Q: What does rev-vdW-DF2 give for adsorbed NbBr5 on the Si-terminated (10-12) surface of NbSi2 at a preadsorbed Si coverage of 13.7 atoms nm⁻² (slab cell with a surface area of 1.53 nm²) (remark: the surface itself rearranges; the layer has a lower arrangement that the search missed)?
A: The minimum adsorbate–surface Nb–Si distance is 2.64 angstrom, the minimum adsorbate–surface Br–Si distance is 2.37 angstrom and the maximum Nb-Br bond length within the adsorbate is 2.85 angstrom.